Simulation summary

crystal; space group; method; net magnetic moment [μB/atom]
Mn3SnO8; P2; r2SCAN+U; 0.00
Br8CsGe2Mn; P-1; r2SCAN+U+rVV10; 0.33
Br6EuNaRb2; Fm-3m; r2SCAN+rVV10; 0.00
LaScSn; I4/mmm; DFT-r2SCAN; 0.33
La2ScSn; P4/mmm; DFT-r2SCAN; 0.00
MnS7Sb4; C2/m; r2SCAN+rVV10; 0.00
Cr3Cu3Te8; R-3m; DFT-r2SCAN; 0.00
BeKMnTe3; Cmcm; r2SCAN+rVV10; 0.67
Rh2IrO6; P42/mnm; DFT-r2SCAN; 0.06
A-site-ordered spinel Cr4CuInS8; -; DFT-r2SCAN; 0.00
CrNi2; C2/m; DFT-r2SCAN; 0.13
Rb2Pu2ZrS6; C2/m; r2SCAN+rVV10; 0.00
Ca6Ga2Mg; Immm; DFT-r2SCAN; 0.11
LiO8Os2Rb; C2/m; DFT-r2SCAN; 0.00
Na3FeRh2O6; C2/m; r2SCAN+U; 0.00
CoCu3Hf4; Pmm2; DFT-r2SCAN; 0.00
CaCr2Se4; P2/m; DFT-r2SCAN; 0.86
AgMnS2; P63/mmc; DFT-r2SCAN; 0.00
CaMnF6; R-3; r2SCAN+U; 0.38
AgCoSc2; P4/mmm; DFT-r2SCAN; 0.00
Ca3MgMnO6; R-3c; r2SCAN+U; 0.00
Ca2Cl2CuO2; I4/mmm; r2SCAN+U; 0.00
AgAlZr; Imma; DFT-r2SCAN; 0.37
As2CeNi2; P4/nmm; DFT-r2SCAN; 0.00
MoTiV2; P4/mmm; DFT-r2SCAN; 0.00
Co3Ga3V2; Immm; DFT-r2SCAN; 0.00
FeK2O12Pu3; C2/m; r2SCAN+U; 0.56
CrLiMnO24P6Ti3; R3; r2SCAN+U; 0.06
Co2VSi; P4/mmm; DFT-r2SCAN; 0.00
Al3Mn; I4/mmm; DFT-r2SCAN; 0.00
Br6InK2Mn; P-1; r2SCAN+U+rVV10; 0.00
Cd6CeLi; P4/mmm; DFT-r2SCAN; 0.00